- Ag4SiTe5 (I4): r2SCAN+rVV10 (remark: metallic, and in good metals electrons carry most of the heat) Pugh's ductility index (B/G) 2.54, longitudinal wave velocity 3.35 km s⁻¹, transverse elastic wave velocity vt 1.70 km s⁻¹, average elastic wave velocity vm 1.91 km s⁻¹, characteristic Debye temperature Θ 196 K, κ_min 0.45 W/m·K
- SrGd2O4 (Pnma): r²SCAN Pugh's ductility index (B/G) 1.76, longitudinal wave velocity 5.07 km s⁻¹, transverse elastic wave velocity vt 2.88 km s⁻¹, average elastic wave velocity vm 3.20 km s⁻¹, characteristic Debye temperature Θ 385 K, κ_min 0.98 W/m·K
- Ni5AuAl4 (No. 123): r²SCAN (remark: metallic, and in good metals electrons carry most of the heat) Pugh's ductility index (B/G) 2.60, longitudinal wave velocity 5.76 km s⁻¹, transverse elastic wave velocity vt 2.90 km s⁻¹, average elastic wave velocity vm 3.26 km s⁻¹, characteristic Debye temperature Θ 422 K, κ_min 1.2 W/m·K
- HfZr6Zn2 (No. 2): r²SCAN (remark: metallic, and in good metals electrons carry most of the heat) Pugh's ductility index (B/G) 3.25, longitudinal wave velocity 4.22 km s⁻¹, transverse elastic wave velocity vt 1.97 km s⁻¹, average elastic wave velocity vm 2.22 km s⁻¹, characteristic Debye temperature Θ 240 K, κ_min 0.60 W/m·K
- Ba2AuGe3 (Fmmm): r²SCAN (remark: metallic, and in good metals electrons carry most of the heat) Pugh's ductility index (B/G) 1.46, longitudinal wave velocity 3.84 km s⁻¹, transverse elastic wave velocity vt 2.30 km s⁻¹, average elastic wave velocity vm 2.54 km s⁻¹, characteristic Debye temperature Θ 249 K, κ_min 0.51 W/m·K
- YIn2 (No. 65): r²SCAN (remark: metallic, and in good metals electrons carry most of the heat) Pugh's ductility index (B/G) 1.54, longitudinal wave velocity 4.02 km s⁻¹, transverse elastic wave velocity vt 2.37 km s⁻¹, average elastic wave velocity vm 2.63 km s⁻¹, characteristic Debye temperature Θ 266 K, κ_min 0.56 W/m·K
- NdP3O9 (No. 20): r²SCAN Pugh's ductility index (B/G) 2.31, longitudinal wave velocity 5.75 km s⁻¹, transverse elastic wave velocity vt 3.02 km s⁻¹, average elastic wave velocity vm 3.37 km s⁻¹, characteristic Debye temperature Θ 422 K, κ_min 1.2 W/m·K
- MgAl2Te4 (No. 166): r2SCAN+rVV10 Pugh's ductility index (B/G) 1.80, longitudinal wave velocity 3.36 km s⁻¹, transverse elastic wave velocity vt 1.89 km s⁻¹, average elastic wave velocity vm 2.11 km s⁻¹, characteristic Debye temperature Θ 200 K, κ_min 0.40 W/m·K
- Ca5Si2Bi (I4/mcm): r²SCAN (remark: metallic, and in good metals electrons carry most of the heat) Pugh's ductility index (B/G) 1.28, longitudinal wave velocity 5.02 km s⁻¹, transverse elastic wave velocity vt 3.11 km s⁻¹, average elastic wave velocity vm 3.43 km s⁻¹, characteristic Debye temperature Θ 334 K, κ_min 0.67 W/m·K
- Ag4MgO6 (No. 166): r²SCAN Pugh's ductility index (B/G) 4.01, longitudinal wave velocity 4.10 km s⁻¹, transverse elastic wave velocity vt 1.77 km s⁻¹, average elastic wave velocity vm 2.00 km s⁻¹, characteristic Debye temperature Θ 237 K, κ_min 0.67 W/m·K
- Ta2V3Ir (P63/mmc): r²SCAN (remark: metallic, and in good metals electrons carry most of the heat) Pugh's ductility index (B/G) 2.36, longitudinal wave velocity 5.42 km s⁻¹, transverse elastic wave velocity vt 2.82 km s⁻¹, average elastic wave velocity vm 3.16 km s⁻¹, characteristic Debye temperature Θ 381 K, κ_min 1.0 W/m·K
- Sm2MnTiO6 (No. 14): r2SCAN+U Pugh's ductility index (B/G) 2.25, longitudinal wave velocity 6.36 km s⁻¹, transverse elastic wave velocity vt 3.36 km s⁻¹, average elastic wave velocity vm 3.76 km s⁻¹, characteristic Debye temperature Θ 487 K, κ_min 1.4 W/m·K
- Sr2CaGe2 (P4/mbm): r²SCAN (remark: metallic, and in good metals electrons carry most of the heat) Pugh's ductility index (B/G) 1.45, longitudinal wave velocity 4.29 km s⁻¹, transverse elastic wave velocity vt 2.57 km s⁻¹, average elastic wave velocity vm 2.85 km s⁻¹, characteristic Debye temperature Θ 271 K, κ_min 0.54 W/m·K
- MgHg2S3 (No. 36): r2SCAN+rVV10 Pugh's ductility index (B/G) 3.96, longitudinal wave velocity 3.71 km s⁻¹, transverse elastic wave velocity vt 1.61 km s⁻¹, average elastic wave velocity vm 1.82 km s⁻¹, characteristic Debye temperature Θ 187 K, κ_min 0.46 W/m·K
- ordered TiPdGa0.5Al0.5 (No. 187): r²SCAN (remark: metallic, and in good metals electrons carry most of the heat) Pugh's ductility index (B/G) 2.64, longitudinal wave velocity 5.49 km s⁻¹, transverse elastic wave velocity vt 2.76 km s⁻¹, average elastic wave velocity vm 3.09 km s⁻¹, characteristic Debye temperature Θ 371 K, κ_min 0.99 W/m·K
- A-site-ordered perovskite HoCu3Mn4O12: r2SCAN+U (remark: metallic, and in good metals electrons carry most of the heat) Pugh's ductility index (B/G) 2.04, longitudinal wave velocity 7.41 km s⁻¹, transverse elastic wave velocity vt 4.03 km s⁻¹, average elastic wave velocity vm 4.50 km s⁻¹, characteristic Debye temperature Θ 632 K, κ_min 1.9 W/m·K
- Ti4VZn (C2/m): r²SCAN (remark: metallic, and in good metals electrons carry most of the heat) Pugh's ductility index (B/G) 2.32, longitudinal wave velocity 5.93 km s⁻¹, transverse elastic wave velocity vt 3.10 km s⁻¹, average elastic wave velocity vm 3.47 km s⁻¹, characteristic Debye temperature Θ 407 K, κ_min 1.0 W/m·K
- MoRh7 (Fm-3m): r²SCAN (remark: metallic, and in good metals electrons carry most of the heat) Pugh's ductility index (B/G) 1.74, longitudinal wave velocity 6.45 km s⁻¹, transverse elastic wave velocity vt 3.68 km s⁻¹, average elastic wave velocity vm 4.09 km s⁻¹, characteristic Debye temperature Θ 506 K, κ_min 1.3 W/m·K
- Li2ReCl6 (No. 148): r2SCAN+rVV10 Pugh's ductility index (B/G) 1.63, longitudinal wave velocity 3.09 km s⁻¹, transverse elastic wave velocity vt 1.79 km s⁻¹, average elastic wave velocity vm 1.99 km s⁻¹, characteristic Debye temperature Θ 214 K, κ_min 0.48 W/m·K
- ScNb5C6 (C2/m): r²SCAN (remark: metallic, and in good metals electrons carry most of the heat) Pugh's ductility index (B/G) 1.37, longitudinal wave velocity 8.97 km s⁻¹, transverse elastic wave velocity vt 5.45 km s⁻¹, average elastic wave velocity vm 6.02 km s⁻¹, characteristic Debye temperature Θ 797 K, κ_min 2.2 W/m·K
- Li2Ba2ThS5 (C2/m): r2SCAN+rVV10 Pugh's ductility index (B/G) 1.75, longitudinal wave velocity 4.15 km s⁻¹, transverse elastic wave velocity vt 2.36 km s⁻¹, average elastic wave velocity vm 2.62 km s⁻¹, characteristic Debye temperature Θ 268 K, κ_min 0.58 W/m·K
- Nd2AlO3N (No. 107): r²SCAN Pugh's ductility index (B/G) 1.63, longitudinal wave velocity 6.92 km s⁻¹, transverse elastic wave velocity vt 4.02 km s⁻¹, average elastic wave velocity vm 4.46 km s⁻¹, characteristic Debye temperature Θ 575 K, κ_min 1.6 W/m·K
- BaZn2GaAl (I4mm): r²SCAN (remark: metallic, and in good metals electrons carry most of the heat) Pugh's ductility index (B/G) 1.56, longitudinal wave velocity 4.25 km s⁻¹, transverse elastic wave velocity vt 2.50 km s⁻¹, average elastic wave velocity vm 2.77 km s⁻¹, characteristic Debye temperature Θ 293 K, κ_min 0.65 W/m·K
- YPd2Cu3 (No. 191): r²SCAN (remark: metallic, and in good metals electrons carry most of the heat) Pugh's ductility index (B/G) 2.55, longitudinal wave velocity 4.88 km s⁻¹, transverse elastic wave velocity vt 2.48 km s⁻¹, average elastic wave velocity vm 2.78 km s⁻¹, characteristic Debye temperature Θ 330 K, κ_min 0.87 W/m·K
- YbOs2Al10 (Cmcm): r²SCAN (remark: metallic, and in good metals electrons carry most of the heat) Pugh's ductility index (B/G) 1.62, longitudinal wave velocity 5.94 km s⁻¹, transverse elastic wave velocity vt 3.45 km s⁻¹, average elastic wave velocity vm 3.83 km s⁻¹, characteristic Debye temperature Θ 451 K, κ_min 1.1 W/m·K
- CaV2Al20 (Fd-3m): r²SCAN (remark: metallic, and in good metals electrons carry most of the heat) Pugh's ductility index (B/G) 1.46, longitudinal wave velocity 7.83 km s⁻¹, transverse elastic wave velocity vt 4.69 km s⁻¹, average elastic wave velocity vm 5.19 km s⁻¹, characteristic Debye temperature Θ 609 K, κ_min 1.5 W/m·K
- ScMnRuAl (No. 216): r²SCAN Pugh's ductility index (B/G) 1.61, longitudinal wave velocity 6.30 km s⁻¹, transverse elastic wave velocity vt 3.67 km s⁻¹, average elastic wave velocity vm 4.07 km s⁻¹, characteristic Debye temperature Θ 488 K, κ_min 1.2 W/m·K
- Y2GaSn (No. 11): r²SCAN (remark: metallic, and in good metals electrons carry most of the heat) Pugh's ductility index (B/G) 1.47, longitudinal wave velocity 4.82 km s⁻¹, transverse elastic wave velocity vt 2.88 km s⁻¹, average elastic wave velocity vm 3.18 km s⁻¹, characteristic Debye temperature Θ 321 K, κ_min 0.68 W/m·K
- MgMnTi(PO4)3 (Cc): r2SCAN+U Pugh's ductility index (B/G) 2.81, longitudinal wave velocity 7.88 km s⁻¹, transverse elastic wave velocity vt 3.87 km s⁻¹, average elastic wave velocity vm 4.35 km s⁻¹, characteristic Debye temperature Θ 565 K, κ_min 1.7 W/m·K
- Zr2SiAs3 (No. 115): r²SCAN (remark: metallic, and in good metals electrons carry most of the heat) Pugh's ductility index (B/G) 2.06, longitudinal wave velocity 5.50 km s⁻¹, transverse elastic wave velocity vt 2.99 km s⁻¹, average elastic wave velocity vm 3.33 km s⁻¹, characteristic Debye temperature Θ 375 K, κ_min 0.91 W/m·K
- Ca3Pt2Zn2P4 (No. 164): r²SCAN (remark: metallic, and in good metals electrons carry most of the heat) Pugh's ductility index (B/G) 2.05, longitudinal wave velocity 5.02 km s⁻¹, transverse elastic wave velocity vt 2.73 km s⁻¹, average elastic wave velocity vm 3.04 km s⁻¹, characteristic Debye temperature Θ 336 K, κ_min 0.80 W/m·K
- KTe3O6F (No. 148): r²SCAN Pugh's ductility index (B/G) 2.11, longitudinal wave velocity 3.39 km s⁻¹, transverse elastic wave velocity vt 1.83 km s⁻¹, average elastic wave velocity vm 2.04 km s⁻¹, characteristic Debye temperature Θ 238 K, κ_min 0.60 W/m·K